Calculated properties

Q: What does HSE give for a substitutional boron dopant neighboring an interstitial manganese atom (B_Si–Mn_i) in silicon (Si) (charge +1, spin 5/2, about C3v symmetry, nucleus: Si with 1 B at 2.18 Å, 3 Si at 2.37 to 2.48 Å and 1 Mn at 2.60 Å, 2.6 Å from the atom with the most spin, mean of 3 alike) (remark: the isotropic part lacks core polarization)?
A: The ²⁹Si principal hyperfine coupling constant (smallest in magnitude) is -1.09 MHz, the middle principal silicon-29 HFC value by magnitude is -1.36 MHz and the largest-magnitude principal value of the ²⁹Si hyperfine tensor is -5.68 MHz.